First-principles data

Task: estimate the PBE+D3(BJ) result for a neutral S vacancy in HfSSe (P3m1) (under +1% of biaxial strain in the (0001) plane, 27-atom cell).
Answer: mean radial shift ⟨Δr⟩ of the defect's first neighbours (negative if inward) 0.335 Å and max. displacement of host atoms 0.335 Å

Task: estimate the MACE-MPA-0+D3(BJ) (machine-learned potential) result for ordered InSe0.75S0.25 (Cm, #8).
Answer: VRH shear modulus G 15.80 GPa, aggregate Young's modulus Y (VRH) 39.88 GPa and Poisson's ratio (Voigt–Reuss–Hill average) 0.262

Q: What does PBE give for a GeSc2Se2Te2(100) slab (Imm2, #44) (11.2 Å film)?
A: The E_vac − E_CBM is 4.18 eV.

Task: estimate the r2SCAN result for the point defect Fe_Ni (3-fold site) in Ni20B6Sn3 (Fm-3m, #225) (1 in 20).
Answer: unit-cell edge length a 10.60 Å, average distance from the dopant site to its 3 nearest neighbors 2.097 Å and change in cell volume per atom 0.543 %